Simulation summary

Within r2SCAN, Ti₄O (Pm3̄m) (at the lattice parameters of Zr₄O) is found to have a mean distance to the nearest neighbour of 2.465 Å and a mean distance from the Ti site to its first shell of neighbours of 2.904 Å.

Ba2YZrO6 (C2/m) was studied in MACE-MPA-0 (machine-learned potential) (remark: without LO-TO splitting), where its highest zone-center phonon frequency equals 664 cm-1.

SrBe2P2 (P-3m1) was studied in HSEsol, where its theoretical smallest direct gap equals 1.699 eV.

Within PBEsol+D3, H (Pa-3) (at 3 GPa) is found to have a theoretical smallest direct gap of 8.981 eV. Measurements on H2 (solid, P63/mmc) at ambient pressure find a band gap of 15.0 eV (solid molecular hydrogen).